| Formula | Space group | Case | Functional | Result |
|---|---|---|---|---|
| Ge4SSe2Te | P2/m | at 1.5 GPa | PET-OMAD-S (machine-learned potential) | volume 21.5 Å³ per atom |
| Cs3TaSeTe3 | R3m | - | HSE06 hybrid DFT | calculated band gap 2.37 eV |
| HfZn3AlGa2 | C2/m | C2/m order with 67% unlike pairs | r2SCAN meta-GGA | lattice constant a 9.470 Å; lattice constant b 5.569 Å; lattice constant c 5.701 Å; density 7.246 g/cm³; mean distance to the nearest neighbour 2.747 Å |
| UFe3B2 | P6/mmm | - | DFT (PBEsol) | calculated band gap 0.00 eV |